We ran r2SCAN+rVV10 on the (1 1 1) face of Pt3Hg [Pm-3m] (4.6 Å slab) (remark: doubtful: it includes the strain energy of another functional's geometry) and found that its γ_surf is 1.52 J/m2.
We ran PBE on a sheet of TiSn2Se6 and found that its lattice parameter along the a axis is 3.734 Å, its b is 19.93 Å and its thickness between the outermost atoms is 3.226 Å.
When ZrGe2Si3N8 [Pm] is calculated with PW91, the conduction-band effective mass is 0.53 mₑ.
We ran PET-OMAD-S (machine-learned potential) on InAsSb2Se2Te4 [Imm2] and found that its highest phonon frequency at q = 0 for the cell used in the calculation is 155.7 cm⁻¹.
When a neutral N vacancy (V_N) in Zr4C3N [Pm-3m] (32-atom supercell) is calculated with PBEsol, the average outward relaxation of the first-neighbor shell around the defect is 0.090 Å and the maximum atomic displacement in the host lattice is 0.090 Å.
We ran PBEsol on a neutral Si vacancy (V_Si) in alpha-quartz SiO2 [P3121] (27-atom supercell) and found that its net magnetic moment of the simulation cell (spin only) is 4 μB and its maximum spin magnetic moment on a single atom is 0.829 μB.
When Cl substituting for O (Cl_O) (site 3 of 5) in TiO2 [C2] (1 in every 16 substituted) is calculated with revTPSS, the calculated maximum gap around the Fermi energy is 3.315 eV and the calculated HOMO-LUMO gap is 0.332 eV. When undoped TiO2 (phase not stated) is measured, the band gap is 3.0 eV (298 K).
When Ge substituting for Al (Ge_Al) in Ga2AlP2As [P3m1] (1 in every 4 substituted) is calculated with r2SCAN, the substitution energy is 2.17 eV.
We ran PBEsol on a neutral Sn-on-As antisite in rock-salt SnAs [Fm-3m] (32-atom cell) and found that its electronic DOS in a window of about ±0.4 eV centered on the Fermi energy is 0.374 states/eV per atom.
We ran r2SCAN on a sheet of MoSeTe [Cm] (1-layer slab) and found that its conduction-band effective mass is 0.59 mₑ.
We ran LDA on Ni4AgCuSnSb [I-4m2] and found that its formation enthalpy is -0.04 eV/atom.
When the (001) surface of LiAlO2 [P41212] (4.7 Å film) is calculated with HSE06, the ionization potential (IP) is 7.19 eV.
We ran PW91 on Sr6AlGaN6 [P-6] and found that its conduction-band effective mass is 0.19 mₑ.
When Cd2AsPSe6 [R3] is calculated with LDA, the calculated direct band gap is 0.744 eV.
When Pb substituting for Bi (Pb_Bi) in Cu2Bi2Al2S3Cl8 [P63/m] (1 in every 4 substituted) is calculated with PBE+D3 (remark: doubtful: it includes the strain energy of another functional's geometry), the substitution energy is -0.32 eV.
We ran PBEsol on ScAl2BiO6 [R3] and found that its conduction-band effective mass is 0.59 mₑ.
We ran PBEsol on the (0 0 1) face of scheelite-type PbWO4 (6.0 Å slab) and found that its γ_surf is 0.26 J/m2.
When the (11-20) face of CdZnS2 [R3m] (4.0 Å slab) is calculated with WC, the γ_surf is 0.43 J/m2.
We ran HSE06 on a sheet of 1T-SnSSe (number of layers: 2) (remark: doubtful) and found that its E_vac − E_CBM is 5.38 eV.
When the (0001) surface of dhcp Pd [P63/mmc] (11.3 Å film) is calculated with MACE-MPA-0 (machine-learned potential), the γ_surf is 1.32 J/m2. As measured, Pd (fcc, Fm-3m) has a mean surface energy of 2.1 J/m².
When the (1 0 0) face of Zn5SeTe4 [I-4] (4.7 Å slab) is calculated with HSE06@PBE, the calculated direct band gap is 2.789 eV.
We ran MACE-MPA-0 (machine-learned potential) on Ba4S3O [Pm-3m] and found that its G_Hill is 25.86 GPa, its VRH-averaged elastic modulus E is 64.84 GPa, its highest phonon frequency at q = 0 for the cell used in the calculation is 183.1 cm⁻¹, its Poisson's ratio (Voigt–Reuss–Hill average) is 0.254, its longitudinal sound speed in the polycrystalline material is 4.216 km s⁻¹ and its polycrystalline shear wave velocity is 2.422 km s⁻¹.
We ran PBEsol on Cd substituting for Al (Cd_Al) in rhombohedral perovskite LaAlO3 (1 in every 8 substituted) and found that its net magnetic moment of the simulation cell (spin only) is 0.999 μB and its maximum spin magnetic moment on a single atom is 0.108 μB.
When Ru substituting for Ir in IrCuAl4 [I422] (1 in 4) is calculated with r2SCAN+rVV10, the electronic DOS in a window of about ±0.4 eV centered on the Fermi energy is 0.391 states/eV per atom.